DFT (r2SCAN) gives TaNi2Cu (Pmmn) an unscreened Drude plasma energy of 3.93 eV, a smallest principal Drude plasma energy ħω_p of 3.47 eV, a lowest volume plasmon energy Ep of 15.75 eV, an opaque-surface solar absorptance α_sol of 44 %, a T_lum (film thickness 10 nm) of 16 % and a spectral width of the indefinite-permittivity range of 0.00 eV.
r²SCAN+rVV10 gives Pt2IrSe6 (C2/m) an unscreened Drude plasma energy of 2.28 eV, a smallest principal Drude plasma energy ħω_p of 1.41 eV, a lowest volume plasmon energy Ep of 0.95 eV, an above-plasmon transparency window width of 0.00 eV, an opaque-surface solar absorptance α_sol of 58 % and a T_lum (film thickness 10 nm) of 30 %.
DFT (r2SCAN) gives Y2Zn2Sn (P4/mbm) an unscreened Drude plasma energy of 2.86 eV, a smallest principal Drude plasma energy ħω_p of 2.81 eV, a lowest volume plasmon energy Ep of 13.70 eV, an opaque-surface solar absorptance α_sol of 44 %, a T_lum (film thickness 10 nm) of 21 % and a spectral width of the indefinite-permittivity range of 0.00 eV.
DFT (r2SCAN) gives TiW7 (R-3m) an unscreened Drude plasma energy of 5.57 eV, a smallest principal Drude plasma energy ħω_p of 5.49 eV, a lowest volume plasmon energy Ep of 10.39 eV, a Q_LSP (−ε′/ε″) at 633 nm of 0.10, an opaque-surface solar absorptance α_sol of 37 % and a T_lum (film thickness 10 nm) of 19 %.